monoclinic FeCoNi4B6 in No. 8 by r²SCAN (remark: doubtful: it includes the strain energy of another functional's geometry) => ΔE_mix vs. C2/m CoNi2B3 and C2/m FeNi2B3 -4.131 meV per atom